Computed values

Within DFT-r2SCAN, GdInF6 (gadolinium indium fluoride) [#11] is found to have a maximum atomic magnetic moment μ_max of 6.85 μ_B, a saturation magnetic polarisation J_s of 0.84 T and an energy advantage of parallel spin alignment over the best alternative arrangement of 0.0 meV per magnetic atom.
MnSn2Te2I2 [#166] was studied in r2SCAN+rVV10, where its ΔE_f equals -0.43 eV per atom.
Within DFT-r2SCAN, LaNb2Ga4 [I4/mmm] (no spin) is found to have a bulk modulus B_0 of 116 GPa.
Within DFT-r2SCAN, U2Ni12P7 [P-6] (remark: the magnetic order is undecided) is found to have a magnetic moment of 0.02 Bohr magnetons per atom.
MgBr2 [Ibam] (no spin) was studied in r2SCAN+rVV10, where its cell volume per atom equals 31.7 A^3/atom.
SrAc2HfO6 (strontium actinium hafnium oxide) [#14] was studied in DFT-r2SCAN, where its cell volume per atom equals 16.1 A^3/atom.
NpTcB4 (neptunium technetium boride) [#55] was studied in DFT-r2SCAN (remark: the magnetic order is undecided), where its maximum atomic magnetic moment μ_max equals 3.01 μ_B, its saturation magnetic polarisation J_s equals 0.57 T and its modulus of the electron spin polarization P(E_F) equals 65 %.
Ba2MnIF5 [#71] was studied in DFT-HSE06, where its ΔE_f equals -3.32 eV per atom.